DFT results

CdBiO2Cl, atomically thin sheet by RPBE+D3 => conduction band minimum below the vacuum level 3.23 eV
ordered Hf0.4Zr0.6S2 [C2/m], atomically thin sheet, 1L by PBE+D3(BJ) => conduction band minimum below the vacuum level 5.27 eV